DFT results

| Formula | Symmetry | Case | Theory | Result |
|---|---|---|---|---|
| BaN₃Br | P2₁/m, #11 | - | HSE06+BSE | binding energy of the lowest direct exciton 2.153 eV; reflectance at 589 nm 10.80 %; refractive index at 589 nm 1.979 |
| PdSnSe4 | P2/m | sheet, 1 layer | HSE06+BSE | binding energy of the lowest direct exciton 0.486 eV |